Relaxed structures from a DFT study of Sb on Al's site in InAl7N8 (Cm)

They can include metastable forms and reference structures, such as a clean host or a free molecule. Learned potentials proposed many of the starting structures, and made any amorphous part.

A periodic cell (Al27In4N32Sb, charge -2), relaxed in r2SCAN with forces of up to 0.15 eV/Å left:
64
Lattice="-5.0701 6.3149 5.4776 5.0701 6.3149 -5.4776 -5.1002 6.3149 -5.4806" pbc="T T T"
Al 0.08 11.015 -8.232
Sb -2.407 12.63 -7.687
N -0.746 9.508 -7.452
Al -2.644 9.46 -7.312
Al -2.644 15.801 -7.312
N -3.006 6.316 -5.481
Al -0.03 6.316 -5.479
Al -5.099 9.503 -5.454
N -3.157 9.497 -5.463
In 0.025 9.48 -5.497
N 2.127 9.502 -5.462
Al -5.099 15.758 -5.454
N -3.157 15.764 -5.463
N -3.173 12.63 -4.84
Al -2.549 7.906 -4.569
N -0.698 7.781 -4.537
Al 2.566 7.87 -4.535
N -5.7 8.038 -4.489
N -5.749 10.928 -4.463
N -0.654 11.15 -4.452
N -5.749 14.332 -4.463
N -5.7 17.223 -4.489
Al -2.555 11.038 -4.428
Al -2.555 14.222 -4.428
N 1.686 4.485 -2.891
N 1.685 8.146 -2.891
N -3.088 4.647 -2.771
Al -0.15 4.727 -2.759
Al -4.99 7.931 -2.754
Al -0.15 7.904 -2.759
N -3.088 7.984 -2.771
Al -5.085 11.026 -2.738
Al -0.01 11.065 -2.711
Al -5.085 14.235 -2.739
N -3.194 10.961 -2.609
N -3.194 14.3 -2.609
N -0.795 6.315 -1.977
N -5.816 9.438 -1.974
N -0.733 12.63 -1.973
Al -2.638 12.63 -1.875
N -0.596 3.136 -1.796
Al -2.481 3.166 -1.784
N -4.955 6.315 -1.772
Al -2.818 6.316 -1.805
Al -2.481 9.466 -1.784
N -0.596 9.495 -1.796
Al -7.586 12.63 -1.822
N -5.672 12.63 -1.842
In 0.036 6.314 -0.051
N -2.943 9.444 0.015
In -5.044 9.466 -0.019
N -3.176 12.631 -0.033
In -0.021 12.631 -0.008
Al -5.017 6.315 0.095
N -3.07 6.316 0.148
Al -7.619 11.04 0.909
Al -2.504 11.077 0.943
N -5.768 11.165 0.94
Al -2.499 4.731 0.995
N -5.724 7.796 1.026
Al -2.499 7.9 0.995
N -3.169 4.776 2.798
Al -5.08 7.881 2.767
N -3.168 7.855 2.798

A periodic cell (Al27In4N32Sb, charge -1, atomic moments summing to 0.6 μB), relaxed in r2SCAN with forces of up to 0.42 eV/Å left:
64
Lattice="-5.0701 6.3149 5.4776 5.0701 6.3149 -5.4776 -5.1002 6.3149 -5.4806" pbc="T T T"
Al 0.029 11.027 -8.197
N -0.764 9.494 -7.443
Sb -2.741 12.622 -7.4
Al -2.656 9.429 -7.32
Al -2.653 15.828 -7.317
N -3.024 6.314 -5.478
Al -0.049 6.314 -5.454
In 5.042 6.316 -5.466
N -3.182 9.494 -5.468
In -0.006 9.491 -5.49
N 2.099 9.52 -5.493
N -3.185 15.766 -5.468
N 1.906 6.315 -5.44
Al -5.13 9.477 -5.435
Al -5.132 15.783 -5.436
N -3.037 12.634 -5.165
Al -2.566 7.902 -4.564
Al 2.517 7.943 -4.565
N -0.71 7.788 -4.531
N -5.74 10.937 -4.458
N -5.74 14.323 -4.459
N -5.773 8.008 -4.445
Al -2.551 11.027 -4.446
N -0.665 11.159 -4.441
Al -2.549 14.238 -4.444
N -5.774 17.253 -4.447
N 1.683 4.467 -2.905
N 1.69 8.15 -2.893
N -3.139 4.627 -2.784
Al -0.176 4.73 -2.751
Al -0.174 7.898 -2.75
N -3.136 8.004 -2.786
Al -5.037 7.92 -2.719
Al -5.111 11.028 -2.718
N -3.207 11.023 -2.654
Al -0.018 11.07 -2.701
Al -5.112 14.232 -2.719
N -3.208 14.238 -2.654
N -0.892 6.315 -2
N -5.832 9.452 -1.964
N -0.738 12.631 -1.95
N -0.617 3.128 -1.787
Al -2.509 3.154 -1.819
Al -2.874 6.315 -1.818
Al -2.507 9.476 -1.822
N -0.614 9.502 -1.79
Al -7.598 12.628 -1.816
N -5.679 12.63 -1.822
Al -2.625 12.631 -1.819
N -4.966 6.317 -1.75
In -0.036 6.314 -0.072
N -2.969 9.423 -0.02
In -5.075 9.456 -0.011
Al -4.998 6.316 0.11
N -3.067 6.314 0.15
Al -7.638 11.042 0.915
Al -2.554 10.999 0.911
N -5.784 11.158 0.946
Al -2.507 4.739 0.988
N -5.733 7.788 1.037
Al -2.507 7.891 0.987
N -3.178 4.783 2.787
N -3.178 7.843 2.787
Al -5.088 7.878 2.777
